DFT results

Task: estimate the HSE06 result for VMo₂NbSe₈ (P6̄m2, No. 187).
Answer: density of states within about 0.4 eV of the Fermi level 0.230 states/eV per atom, spin polarisation near the Fermi level 11.55 % and largest spin moment on one atom 1.362 μB